Calculated properties

Compound, Space group, System, Method, Remark, Result
Sr5MgZn2, Fmmm, "neutral Mg-on-Zn antisite, 32-atom cell", HISS, -, density of states within about 0.4 eV of the Fermi energy 0.904 states/eV per atom
C2PtTi3, P6_3/mmc, "Va_Ti^× (3-fold site), supercell size: 48 atoms", r2SCAN+SOC, -, density of states within about 0.4 eV of the Fermi energy 0.484 states/eV per atom
In4Ir2Y3, P-6, -, LDA, -, density of states within about 0.4 eV of the Fermi energy 0.581 states/eV per atom
alpha′-Ag3In, Pm-3m, "Pd substituting for Ag, 1 in 24", r2SCAN+D3(BJ), doubtful, density of states within about 0.4 eV of the Fermi energy 0.305 states/eV per atom
zirconium monosulfide (ZrS), P4/nmm, "Fe_Zr, sublattice concentration 1/16", SCAN+rVV10, "doubtful: the cells may differ in a second way, such as a distortion that only some of them made, so their differences needn't come from the stated change", density of states within about 0.4 eV of the Fermi energy 0.475 states/eV per atom
SbSc5Si2, Fmmm, "Zr_Sc (4-fold site), sublattice concentration 1/20", r²SCAN, -, density of states within about 0.4 eV of the Fermi energy 1.099 states/eV per atom
Mg8Pt6Sc, R-3, "C_i^×, supercell size: 30 atoms", PBEsol, -, density of states within about 0.4 eV of the Fermi energy 0.388 states/eV per atom
Cu5O8Zn, I-4m2, -, LDA, "doubtful: the run may have ended in a false, metastable or unconverged electronic or spin state", density of states within about 0.4 eV of the Fermi energy 1.014 states/eV per atom; maximum site-projected spin moment 0.001 μ_B